elementary step NH$_3$* → NH$_2$* + H* at the Al/Co-terminated (110) surface of CoAl
functional: r2SCAN+rVV10//rev-vdW-DF2
remark: not checked against measurements; the slab's lower magnetic state isn't used
reaction energy (each species adsorbed separately): -0.46 eV

the reaction Al(CH3)3I* → Al(CH3)3* + I* on Al/Sc-terminated Al3Sc(111)
functional: r2SCAN+rVV10//rev-vdW-DF2
remark: this method puts whole depositions too far uphill; an adsorbate has partly split
reaction energy (each species adsorbed separately): -0.42 eV

the reaction RuHCl3* + H* → RuCl3* + H2* on Al-terminated RuAl(100)
functional: RPBE//rev-vdW-DF2
remark: this method puts whole depositions too far uphill; a bond is so stretched that an adsorbate may be little more than its pieces
reaction energy (each species adsorbed separately): 1.00 eV

surface reaction HCHO* → CH$_2$* + O* on the Si-terminated IrSi(011) surface (axes b < a < c)
functional: RPBE//rev-vdW-DF2
remark: not checked against measurements
reaction energy (each species adsorbed separately): 0.44 eV

Si0.5Ge0.5(100)-(2×1), with one F on each dimer atom, etch step F(g) → F (on the site's own Si), with the surface's Ge-Si (the named bond) parted (the first reaction of F• near the Si-Ge back bond of (*Ge)2SiF2; once the site has reacted with 1 F2), at a site where one Si atom starts bonded to F at 1.58, F at 1.59, Ge at 2.37, Ge at 2.37 Å, 1.22 nm² cell
functional: HSE06-D3(BJ)//r2SCAN+rVV10
remark: not checked against measurements; a structure isn't fully relaxed; its electronic state is in doubt; one random arrangement of the alloy
reaction energy (from the separated reactants to the product): -3.90 eV

reaction CHC(O)O* + O* → CC(O)O* + OH* on the Ru(10$\bar{1}$5) surface
functional: RPBE//rev-vdW-DF2
remark: not checked against measurements
reaction energy (each species adsorbed separately): -0.46 eV

elementary step Ti(NH$_2$)Cl* → Ti(NH)Cl* + H* at the N/Ti-terminated (100) surface of TiN
functional: r2SCAN+rVV10//rev-vdW-DF2
remark: this method puts whole depositions too far uphill
reaction energy (each species adsorbed separately): 0.57 eV

WOF$_4$* dissociation to WF$_4$* + O* at the (110) surface of tungsten
functional: RPBE//rev-vdW-DF2
remark: this method puts whole depositions too far uphill
reaction energy (each species adsorbed separately): -0.91 eV